Compound	Space group	System	Theory	Ionization energy [eV]
yttrium niobium oxide Y3NbO7	#20	(011) surface	r²SCAN	6.41
Ga3AlN4	I-42m	(102) surface	r²SCAN	5.93
Li2Ni19Si6O32(001) surface	#12	-	r²SCAN	3.04
NiB4O7	F-43m	(110) surface	r2SCAN+U	6.71